AlSi4C4N (space group Pmc21, #26) | r²SCAN | volume: 10.4 Å³/atom
Cu2AuPSe4 (space group I-42m) | r²SCAN | volume: 21.6 Å³/atom
HfTeO5 (space group C2/c, #15) | r²SCAN | volume: 12.5 Å³/atom
CsAmO4 (space group P21/c, #14) | r²SCAN | volume: 18.0 Å³/atom